crystal & case & method & remark & log₁₀ of the equilibrium fractional surface coverage of the undissociated molecule at 250 °C, reactions excluded \\
\hline
a-SiO2 slab with 4.1 surface OH per nm² & tris(dimethylamino)silane adsorbed on a full inhibitor layer of (dimethylamino)trimethylsilane (bound by SiMe3(NMe2) + H* → SiC3H9* + C2H7N; 2.8 per nm²), at a gas pressure of 10 Pa, in a 1.45 nm² simulation cell & transition-state theory on HSE06-D3(BJ)//r2SCAN+rVV10 & not checked against measurements; one patch of a glass that a learned potential made; the slab has a lower form; with estimated vibrations & -8.7 \\